Calculated properties

compound, case, functional, remark, result
electron-impact ion-pair formation from gas-phase AlHCl2 giving AlCl2⁺ and H⁻, -, B2GP-PLYP-D3(BJ)//ωB97X-D3(BJ), not checked against measurements, thermodynamic threshold (T = 0 K) 10.78 eV
bare ruthenium(0001), "reaction [C2H3O2]* + Hf(NMe2)4 → NMe2* + [C2H3O2]Hf(NMe2)3* (Hf(NMe2)4 = tetrakis(dimethylamido)hafnium) at a full inhibitor layer of acetic acid (bound by AcOH → C2H3O2* + ½ H2; 7.6 per nm²), less one molecule per cell,, 1.57 nm² cell", optB88-vdW//r²SCAN+rVV10, "not checked against measurements; a product has no bond to the surface, and might desorb", ΔEr for forming the adsorbed products from the non-interacting reactants -0.84 eV
B3 AlP, "F incorporated on the P sublattice, charge +2, F relaxed off the site", HSE06, -, fluorine–aluminum separation (2 closest Al atoms neighbouring F or its initial position) 1.92 angstrom; k_stretch(F–Al) for the 2 nearest Al neighbouring F or its starting site 2.1 eV/Å²; d(F–Al) for the 3rd–4th closest Al atoms among the neighbours of F and of its original site 3.48 angstrom; F–Al stretching force constant for the 3rd to 4th nearest Al among the neighbors of F and of its initial site -0.4 eV/Å²
bare TiN(100), "reaction W(CO)6 → W(CO)5* + CO*, 1.16 nm² cell", r²SCAN+rVV10, not checked against measurements, ΔEr for forming the adsorbed products from the non-interacting reactants -1.76 eV
the reaction CH2NH* → CH2* + NH* on Mo/N-terminated β-Mo2N(001), -, optB88-vdW//rev-vdW-DF2, not checked against measurements, "energy change of the surface reaction, each species adsorbed on its own -0.28 eV"
bare Mo(110) versus α-cristobalite SiO2(101) with 4.9 single silanols per nm², "initial uptake of MoCl5 with no inhibitor, precursor at 10 Pa", transition-state theory on rev-vdW-DF2//r²SCAN+rVV10 (no better than guessing on published processes), "this method missed its lab check on sticking probabilities; first steps on ideal surfaces, not a film's selectivity; this approach missed its lab check on selectivity; uptake on Mo(110) may be too high; uptake on hydroxylated cristobalite may be too high", log10 of the uptake rate on Mo(110) over that on hydroxylated cristobalite (250 °C) 0.0; log10 of the uptake rate on Mo(110) over that on hydroxylated cristobalite (400 °C) 0.2; log10 of the uptake rate on Mo(110) over that on hydroxylated cristobalite (550 °C) 0.8
HNMe2 adsorbed on amorphous SiO2 with 4.1 OH per nm², "coverage 0.69 per nm², reacted: C2H8N (with H from the surface, unbound)", ωB97M-V//r²SCAN+rVV10, "the same calculation in r2SCAN+rVV10 missed its lab check; one small patch, and a learned potential made the glass; the surface is metastable, as it has a lower form; other products may be lower", reactive adsorption energy E_ads vs. gas-phase adsorbate (more negative = stronger binding) -0.94 eV
tetragonal (P42/nmc) Hf0.5Zr0.5O2 with Lu on 12.5% of the cation sites and compensating vacancies on 3.12% of the O sites, "stress-free, one quasi-random Hf14Zr14Lu4O62 cell", HSE06 on r²SCAN+rVV10 geometries, not checked against measurements, "highest occupied state relative to that of the ferroelectric Pca2_1 phase (anion alignment) -0.04 eV; CBM position referenced to the CBM of the polar Pca21 phase, using anion alignment 0.24 eV"